First-principles data

Hafnium incorporated on the aluminum sublattice in GaAlSb₂ [P-4m2] (ordered phase of the alloy) was studied in DD-RSH-CAM, where its shortest Hf–Sb bond length, q = +1 equals 2.78 Å, its magnitude of the Hf displacement from its lattice site for defect charge +1 equals 0.04 Å, its shortest Hf–Sb bond length, q = 0 equals 2.78 Å and its magnitude of the Hf displacement from its lattice site for defect charge 0 equals 0.04 Å.